DFT results

formula & symmetry & system & method & remark & result \\
\hline
Ir(111), with a quarter layer of O in fcc hollows (2×2) & - & surface Ir atom (bonded to 9 Ir, and to C of the adsorbate; 1.1 Å below the adsorbate-free surface's top heavy atom) beside intact adsorbed CoCp(CO)2, coverage 0.98 per nm² & r2SCAN+rVV10 & partly dissociated, with a bond stretched by over 18%; at best metastable, as a reacted form is lower; a bond of the surface opens & shortest bond length Ir-Ir 2.68 Å; longest bond length Ir-Ir 2.84 Å; bond length Ir-C (to the adsorbate) 1.94 Å \\
MnP-type PdSi & Pnma & - & HSE06 & not checked against measurements & Fermi surface area summed over both spins 22.3 Å⁻²; mean Fermi velocity 9.78 ×10⁵ m/s; density of states at the Fermi level 0.216 states/(eV atom) \\
1:3:6 amorphous In-Ga-Zn oxide (In:Ga:Zn atomic ratio) & - & - & r2SCAN & a learned potential made the glass; sensitive to soft modes & ionic part of the static dielectric constant 8.2 \\
Co substituting for Al at the coincidence interface of Al3Sc(111) with O-terminated α-quartz SiO2(0001) & - & one solute atom per 0.87 nm², matched at 3:4 surface cells, rotated by 30°, SiO2 strained by 1.7% and 1.7% & RPBE & not checked against measurements; an idealized interface, with no sites tried inside the SiO2; the partner has distorted; a lower structure may exist; the solute relaxes over 1 Å off that site & segregation energy from a substitutional site in bulk Al3Sc (negative if bound) (most stable site) -1.15 eV \\
lanthanum aluminum silicide LaAlSi$_2$ & P$\bar{3}$m1, No. 164 & r2SCAN-relaxed structure & HSE06 + Boltzmann transport with a constant relaxation time & the same calculation in r2SCAN missed its lab check on Hall coefficients for a constant mean free path; so anisotropic that a polycrystal's value can lie far from the mean & ordinary weak-field Hall coefficient at 295 K (negative if electron-like) (field along a) 0.763 ×10⁻¹⁰ m³/C; ordinary weak-field Hall coefficient at 295 K (negative if electron-like) (field along c) -6.03 ×10⁻¹⁰ m³/C; ordinary weak-field Hall coefficient at 295 K (negative if electron-like) (averaged over directions) -1.50 ×10⁻¹⁰ m³/C \\
HCOOH* dissociation to HCOO* + H* on O/Mo(110) with 6.2 O atoms/nm² & - & simulation cell of 1.12 nm² in the surface plane & optB88-vdW//rev-vdW-DF2 & the same calculation in rev-vdW-DF2 missed its lab check on clean surfaces' barriers; the barrier may be too high, as the path starts above the reactants' lowest state & reverse activation barrier from the separately adsorbed products 1.64 eV; energy of the transition state less that on the clean surface, both relative to the gas 0.35 eV \\
dissociation of AsH(CF$_3$) into As(CF$_3$) and H in the gas phase & - & - & B2GP-PLYP-D3(BJ)//ωB97X-D3(BJ) & not checked against measurements & bond dissociation energy at 0 K 2.86 eV \\
Si–O bond scission in Si(CH$_3$)$_3$–OSiH$_3$ (low-k SiCOH cluster model) by HF together with H$_3$O⁺ in water & - & 3 extra explicit H2O, [preassociated etchant] = 1 M, direct route, no adduct & DLPNO-CCSD(T)/CBS//B3LYP-D4 plus ωB97M-V/SMD solvation & this method missed its lab check & Gibbs energy barrier at 25 °C (largest rise from the reactants or any minimum reached first) 87.6 kJ/mol; log10 of the Eyring rate per bond in s⁻¹ (25 °C, 1 mol/L of preassociated etchant) -2.6 \\